First-principles data

clean Si(001) 2×1 surface, four-dimer cell, neutral N atom on Si's site, slab model with a 1.18 nm² lateral cell; HSE06-D3(BJ)//r2SCAN+rVV10 (remark: r2SCAN+rVV10 missed its lab check; includes a rearrangement of the surface); E_seg, 9th → 1st (outermost) layer (negative if favorable) -2.25 eV; layer-9-to-layer-3 segregation energy, inter-row position, negative values favour segregation 0.22 eV; ΔE(9→3) under a dimer row, negative when favorable -1.34 eV; E(layer 4, between dimer rows) − E(layer 9) 0.11 eV; segregation energy from layer 9 to layer 4 (beneath a dimer row), negative if favorable -1.31 eV; sixth-layer segregation energy, referenced to the ninth layer, negative if favourable 0.14 eV